Calculated properties

scalar-relativistic r2SCAN predicts that an isolated neutral K–Ni atom pair (lowest electronic state found, spin-unrestricted) has a difference between the numbers of majority- and minority-spin electrons at 0.5 Å of 1, a difference between the numbers of majority- and minority-spin electrons at 0.6 Å of 1, a difference between the numbers of majority- and minority-spin electrons at 0.7 Å of 1, a difference between the numbers of majority- and minority-spin electrons at 0.8 Å of 1, a difference between the numbers of majority- and minority-spin electrons at 0.9 Å of 1 and a difference between the numbers of majority- and minority-spin electrons at 1 Å of 1.

scalar-relativistic r2SCAN predicts that an isolated neutral O–Ge atom pair (lowest electronic state found, spin-unrestricted) has a difference between the numbers of majority- and minority-spin electrons at 0.15 Å of 2, a difference between the numbers of majority- and minority-spin electrons at 0.2 Å of 2, a difference between the numbers of majority- and minority-spin electrons at 0.25 Å of 2, a difference between the numbers of majority- and minority-spin electrons at 0.3 Å of 0.00, a difference between the numbers of majority- and minority-spin electrons at 0.35 Å of 0.00 and a difference between the numbers of majority- and minority-spin electrons at 0.4 Å of 0.00.